With PBE+D3(BJ), we obtain for SnSO₅ (Pnma, no. 62) (remark: doubtful: it includes the strain energy of another functional's geometry) an energy of formation of -1.34 eV/atom.

Calculations on TiMo (Pm-3m) with GGA-PBE yield an energy of formation of -0.05 eV/atom.

Calculations on Nb₂Ta₂CN₃ (P3m1, no. 156) with MACE-MPA-0 (machine-learned potential) yield an energy of formation of -0.92 eV/atom.

With r²SCAN, we obtain for lanthanum scandium aluminum oxide (La₂ScAlO₆) (R3̄, no. 148) (remark: doubtful: it includes the strain energy of another functional's geometry) an energy of formation of -3.75 eV/atom.

Calculations on indium palladium germanide (In₂Pd₃Ge) (R3̄m, no. 166) with SevenNet-0 (machine-learned potential) yield an energy of formation of -0.46 eV/atom.

Calculations on AgS₄Cl (I4₁/amd, no. 141) with PET-OMat-S (machine-learned potential) yield an energy of formation of 0.24 eV/atom.

Calculations on CaCdSSe (Pmm2) with LDA yield an energy of formation of -1.21 eV/atom.

With GGA-PBE, we obtain for Si₄SSe₇ (C2, no. 5) an energy of formation of -0.45 eV/atom.